Calculated properties

Cs2InBTe5 [Pc] by r2SCAN+rVV10 -> enthalpy of formation -0.59 eV per atom
Er8WMo7O24 [P-1] by r2SCAN+U -> enthalpy of formation -2.98 eV per atom
SnTa2O6 [C2/c] by r2SCANh -> enthalpy of formation -2.74 eV per atom
HfGa2(001) [I41/amd] by DFT (r2SCAN) -> surface energy per unit area 1.41 J m-2
SrFeO3 [Pm-3m], start: HSE06 by DFT (HSE06) -> HSE06 band gap before the G0W0 quasiparticle correction 0.26 eV
Sc2Ni3Si [P63/mmc], (10-12) surface by RPBE -> adsorption energy of atomic nitrogen at the GGA-RPBE level -0.95 eV
LuZr2Pt3Sn2Bi(001) [Imm2] by DFT (r2SCAN) (remark: may be polar) -> surface energy per unit area 1.66 J m-2
CuSc7O12 [R3] by DFT (r2SCAN) -> shear modulus 86 GPa, E-modulus 223 GPa
LiZn7V7O24(SO4) [P1] by DFT-PBEsol -> crystallographic density Dx 4.09 g/cc, E_compound − E_competing phases 27 meV atom⁻¹
MgSeO4·2H2O [R3] by DFT (r2SCAN) -> bulk modulus 38 GPa
Sr4HfTi3O12 [P4/mnc] by hybrid DFT (HSE06) -> enthalpy of formation -3.30 eV per atom
TaInAl2(112) [I4/mmm] by DFT (r2SCAN) -> WF 4.31 eV
NaRh3Ga2 [P-3m1] by DFT (r2SCAN) -> atomic volume 14.0 Å3/atom
Pb2CdS3 [P-3m1] by r2SCAN+rVV10 -> atomic volume 24.0 Å3/atom
Ni(NO3)2 [R-3] by r2SCAN+U+rVV10 -> bulk modulus 55 GPa
Dy2NH2 [P-3m1] by r2SCAN+rVV10 -> atomic volume 12.5 Å3/atom